Calculated properties

Crystal & Symmetry & System & Theory & Remark & γ$_{surf}$ [J/m2] \\
\hline
SrCu2Se2 & P-3m1 & (11-20) surface, 10.3 Å film & GGA-PBEsol & - & 0.46 \\
Ti$_{2}$FeIr & Fm$\bar{3}$m & (110) surface, 6.4 Å film & LDA & doubtful: it includes the strain energy of another functional's geometry & 2.76 \\